| Compound | System | Theory | WBI(Ge–O_leaving) | net atomic charge of the germanium centre from intrinsic atomic orbitals [e] | Intrinsic atomic orbital (IAO) charge of the departing oxygen [e] | Ge-F Wiberg bond order (new bond) |
|---|---|---|---|---|---|---|
| intermediate in the aqueous cleavage of the Ge-O bond of GeH3-OH by F⁻ | 3 further explicit waters, etchant at 1 mol/L, associative path; at this point: adduct | ωB97M-V/SMD//B3LYP-D4 | 0.64 | 0.82 | -0.94 | 0.15 |